Computed values

tetragonal Os$_{2}$YSi$_{2}$ (I4/mmm), (100)-oriented surface, 6.2 Å thin film by DFT (PBEsol) → E$_{surf}$ 2.65 J m⁻²
triclinic GeSi$_{2}$C$_{2}$Sn (P1), neutral point defect V$_{C}$ (site 1 of 3), 24-atom simulation cell by DFT (r2SCAN) → greatest distance moved by any host atom 0.370 angstrom
tetragonal BiMgRb (P4/nmm), (100)-oriented surface, 12.4 Å thin film by DFT (PBEsol) → E$_{surf}$ 0.40 J m⁻²
monoclinic Co$_{4}$Rh$_{2}$Ir (C2/m) by DFT (PBEsol) → N(E) within ~0.2 eV of E$_{F}$ 1.411 states/eV per atom, electron spin polarization in an energy window around E$_{F}$ -16.67 %, Voigt–Reuss–Hill shear modulus 119.7 GPa, VRH Young's modulus 308.4 GPa, largest atomic spin magnetic moment 1.689 μB, Poisson's ratio ν$_{H}$ in the Hill approximation 0.288
monoclinic Bi$_{3}$CoMn$_{2}$S$_{6}$ (C2/m) by PBEsol+DMFT → calculated band gap 0.00 eV
cubic CrRbCs$_{2}$F$_{6}$ (Fm$\bar{3}$m) by r²SCAN+rVV10 → average electron effective mass 2.32 m₀
tetragonal MoNaKO$_{2}$F$_{4}$ (P4/nmm), (100)-oriented surface, 6.0 Å thin film by hybrid DFT (HSE06) → electron affinity (EA) 4.26 eV
tetragonal SnAu$_{2}$Mg (P4/mmm), point defect In$_{Au}$, substituted fraction x = 1/16 by DFT (LDA) (remark: doubtful: it includes the strain energy of another functional's geometry) → energy of substitution 0.84 eV
monoclinic Sn$_{2}$Au$_{5}$Sb$_{2}$ (C2/m), neutral point defect Sn$_{Sb}$, 27-atom simulation cell by r²SCAN+SOC → N(E) within ~0.4 eV of E$_{F}$ 0.363 states/eV per atom
tetragonal RuCeAsO (P4/nmm), (101)-oriented surface, 7.2 Å thin film by PBEsol+SOC → E$_{surf}$ 1.63 J m⁻²
hexagonal Pd$_{3}$Ta (P6$_{3}$/mmc) by LDA (VWN) → calculated band gap 0.00 eV
tetragonal BiAu$_{3}$Pd$_{12}$ (P4/mmm), neutral point defect V$_{Au}$ (site 2 of 2), 32-atom host supercell, chemical potentials taken from the elemental phases by rev-vdW-DF2 (remark: doubtful: it includes the strain energy of another functional's geometry) → formation energy E$_{f}$ 1.52 eV
tetragonal Zn$_{4}$PdPt$_{2}$ (I4/mmm), neutral point defect Zn$_{Pt}$, 28-atom host supercell, chemical potentials taken from the elemental phases by rev-vdW-DF2 (remark: doubtful: it includes the strain energy of another functional's geometry) → formation energy E$_{f}$ 1.26 eV
BaPd2InAl (P4/nmm) by DFT (PBEsol) → E$_{form}$ -0.65 eV per atom
LiTiSi2O6 (C2/c), (001) surface, 9.9 Å film by r²SCAN+D3(BJ) → E$_{surf}$ 1.90 J m⁻²
orthorhombic CdK$_{2}$O$_{2}$ (Pbcn), (010)-oriented surface, 12.3 Å thin film by PET-OMat-S (machine-learned potential) → E$_{surf}$ 0.55 J m⁻²